DFT results

compound & symmetry & case & functional & substitution energy E_sub [eV] \\
\hline
Co3Pt2Ni3 & Pmmm, no. 47 & Mn_Co defect (next to 2 Co, 6 Ni and 4 Pt), 1 in 12 & PBEsol & -0.34 \\